First-principles data

When Hf2Zr (Cmcm, orthorhombic) is calculated with r²SCAN, the states at Fermi level with spin-orbit coupling is 0.65 per eV per atom and the cohesive energy with spin-orbit coupling is 5.87 eV/atom. We ran r²SCAN+rVV10 on La4SnSbN (Cmcm, orthorhombic) and found that its states at Fermi level with spin-orbit coupling is 0.47 per eV per atom. When Sr6Sb2AsSe (P21/c, monoclinic) is calculated with r²SCAN+rVV10, the states at Fermi level with spin-orbit coupling is 0.21 per eV per atom. When MgPd5Au6 (Cmmm, orthorhombic) is calculated with r²SCAN, the states at Fermi level with spin-orbit coupling is 0.37 per eV per atom. We ran r²SCAN+rVV10 on CaLa2ScTe4 (P2/m, monoclinic) and found that its states at Fermi level with spin-orbit coupling is 0.59 per eV per atom. When Mn2NiIr (I-4m2, tetragonal) is calculated with r²SCAN, the states at Fermi level with spin-orbit coupling is 0.55 per eV per atom and the cohesive energy with spin-orbit coupling is 4.65 eV/atom. We ran r²SCAN on Hf2VPd (P4/mmm, tetragonal) and found that its states at Fermi level with spin-orbit coupling is 0.82 per eV per atom. We ran r²SCAN on RuIrTe4 (P2/m, monoclinic) and found that its states at Fermi level with spin-orbit coupling is 0.67 per eV per atom. When Cs2Hg5 (C2/m, monoclinic) is calculated with r²SCAN, the states at Fermi level with spin-orbit coupling is 0.43 per eV per atom. We ran r²SCAN+rVV10 on BiP (C2/m) and found that its states at Fermi level with spin-orbit coupling is 0.28 per eV per atom. When Y3Mg3CuAuGa (P-6) is calculated with r²SCAN, the states at Fermi level with spin-orbit coupling is 0.62 per eV per atom. When Cs4TlBi3 (Pmm2, orthorhombic) is calculated with r²SCAN+rVV10, the states at Fermi level with spin-orbit coupling is 0.28 per eV per atom. We ran r²SCAN on NdNi2Sb2 (I4/mmm, tetragonal) and found that its states at Fermi level with spin-orbit coupling is 0.35 per eV per atom. We ran r²SCAN on InSn4Bi (C2/m) and found that its states at Fermi level with spin-orbit coupling is 0.49 per eV per atom. We ran r²SCAN on La3Mg3Pd2Pt (P-62m, hexagonal) and found that its states at Fermi level with spin-orbit coupling is 0.78 per eV per atom. We ran r²SCAN on CaPtGa2 (Cmcm, orthorhombic) and found that its states at Fermi level with spin-orbit coupling is 0.41 per eV per atom.